Calculated properties

Crystal; System; Functional; Remark; Result
β-Si3N4(0001) with OH and NH coverages of 6.0 and 6.0 nm⁻²; etch step (*N)2(*NH)SiF + HF(g) + NH3(g) → (*N)(*NH)SiF2 + *NH + NH3(g) (HF breaking the Si-N back bond (to *N), with NH3 as the proton's relay), 1.50 nm² supercell; RPBE//r²SCAN+rVV10; "not checked against measurements; the surface is metastable, as it has a lower form"; "co-adsorption energy of both molecules before reaction (negative if bound) -0.76 eV; reaction energy (from the separated reactants to the separated products) 0.72 eV; reaction energy (from the separated reactants to the separated products, at the best site found) 0.12 eV; reaction energy (from the separated reactants to the adsorbed products, before desorption) 0.57 eV"
SiO2(101) surface (α-cristobalite) bearing 4.9 OH/nm² as single silanols; reaction O-H* + SiMe3Cl + NMe3 → O-SiMe3* + NMe3·HCl (first ligand exchange), surface cell area 1.63 nm²; ωB97M-V//r²SCAN+rVV10 with a CCSD(T) cluster correction; not checked against measurements; "co-adsorption energy of both molecules before reaction (negative if bound) -1.44 eV; reaction energy (from the separated reactants to the separated products) -0.95 eV; reaction energy (from the separated reactants to the adsorbed products, before desorption) -1.45 eV; desorption energy of the gaseous product 0.49 eV"